Simulation summary

monoclinic RuGaO4 in P2_1/c, double counting: fixed, bands: pbesol, kelvin: 600 | PBEsol+DMFT at 600 K with a fixed double counting, paramagnetic | max. long-lived local moment mz (DMFT, PM phase): 1.54 μB | largest unscreened (instantaneous) local moment along one axis within DMFT: 2.14 μB
rhombohedral Cr3AlMg2S8 in R-3m | r²SCAN+DMFT at 600 K, paramagnetic | max. long-lived local moment mz (DMFT, PM phase): 3.10 μB
triclinic V2Lu2O7 in P-1, double counting: following, bands: pbesol, kelvin: 600 | PBEsol+DMFT at 600 K, paramagnetic | max. long-lived local moment mz (DMFT, PM phase): 1.90 μB | largest unscreened (instantaneous) local moment along one axis within DMFT: 2.18 μB
ScVO3 in Pnma, j: 1.2, double counting: following, bands: r2scan, kelvin: 600 | r²SCAN+DMFT at 600 K with J = 1.2 eV, paramagnetic | max. long-lived local moment mz (DMFT, PM phase): 2.00 μB | largest unscreened (instantaneous) local moment along one axis within DMFT: 2.20 μB
VO in Pmmn, double counting: following, kelvin: 600 | r²SCAN+DMFT at 600 K, paramagnetic | max. long-lived local moment mz (DMFT, PM phase): 2.85 μB | largest unscreened (instantaneous) local moment along one axis within DMFT: 2.93 μB
Ruddlesden-Popper Mo2Sr3O7 in I4/mmm | r²SCAN+DMFT at 600 K, paramagnetic | max. long-lived local moment mz (DMFT, PM phase): 0.76 μB | Eg (DMFT, paramagnetic): 0.0 eV
rhombohedral CrF3 (chromium trifluoride) in R-3c | r²SCAN+DMFT at 600 K, paramagnetic | max. long-lived local moment mz (DMFT, PM phase): 2.94 μB
Cu2NiSiO5 in C2/c, double counting: following, bands: r2scan, kelvin: 600 | r²SCAN+DMFT at 600 K, paramagnetic | max. long-lived local moment mz (DMFT, PM phase): 1.85 μB | largest unscreened (instantaneous) local moment along one axis within DMFT: 1.89 μB
orthorhombic Fe3O4 (ferrosoferric oxide) in Imma | PBEsol+DMFT at 600 K, paramagnetic | max. long-lived local moment mz (DMFT, PM phase): 4.80 μB
trigonal IrSc2O6 in P321, u: 8.0, double counting: following, bands: r2scan, kelvin: 600 | r²SCAN+DMFT at 600 K with U = 8 eV, paramagnetic | max. long-lived local moment mz (DMFT, PM phase): 1.99 μB | largest unscreened (instantaneous) local moment along one axis within DMFT: 2.376 μB
orthorhombic TmNiO3 (thulium nickelate) in Pnma, double counting: fixed, bands: r2scan, kelvin: 600 | r²SCAN+DMFT at 600 K with a fixed double counting, paramagnetic (remark: 4f moments left out) | max. long-lived local moment mz (DMFT, PM phase): 1.44 μB | largest unscreened (instantaneous) local moment along one axis within DMFT: 1.66 μB
monoclinic Na2Ti4O9 (sodium tetratitanate) in C2/m, double counting: following, bands: r2scan, kelvin: 600 | r²SCAN+DMFT at 600 K with no U on the anions, paramagnetic | max. long-lived local moment mz (DMFT, PM phase): 0.04 μB | largest unscreened (instantaneous) local moment along one axis within DMFT: 1.28 μB
cubic V2In2O7 in Fd-3m, double counting: following, bands: r2scan, kelvin: 600 | r²SCAN+DMFT at 600 K, paramagnetic | max. long-lived local moment mz (DMFT, PM phase): 0.95 μB
tetragonal RuSrO4 in I4_1/a, j: 1.24, double counting: following, bands: r2scan, kelvin: 600 | r²SCAN+DMFT at 600 K with J = 1.24 eV, paramagnetic | max. long-lived local moment mz (DMFT, PM phase): 1.59 μB | largest unscreened (instantaneous) local moment along one axis within DMFT: 2.19 μB